Calculated properties

With r2SCAN+U, we obtain for the barium zinc cobalt fluoride BaZnCoF7 (P21/c) a density of 5.04 g/cm³ and an energy above competing phases of 2 meV/atom. Calculations on Ti5Fe3 (Im-3m) with r2SCAN yield a density of 5.79 g/cm³, an energy above competing phases of 87 meV/atom, a cohesive energy of 4.76 eV/atom and a states at Fermi level of 0.72 per eV per atom.